Crystal & Symmetry & Method & Formation energy [eV per atom] \\
\hline
ordered Cs0.5Na2.5As & Immm & PBEsol & -0.36 \\
AgSn2Sb & R-3m & PBEsol & 0.04 \\